First-principles data

## PbGe3 (P-4m2)
PBEsol results
density of states within about 0.2 eV of the Fermi level: 0.123 states/eV per atom
shear modulus (Hill average): 26.40 GPa
Young's modulus (Hill average): 67.56 GPa
elastic constant C11: 88.37 GPa
elastic constant C12: 27.49 GPa
elastic constant C13: 37.89 GPa